With PBEsol, we obtain for ScAl3GeO8 (Cm) (remark: doubtful: the cell and its end members may not have kept one structure) an enthalpy of mixing ΔH<sub>mix</sub> from the C2/m end members Al<sub>4</sub>GeO<sub>8</sub> and Sc<sub>4</sub>GeO<sub>8</sub> of 11.60 meV per atom.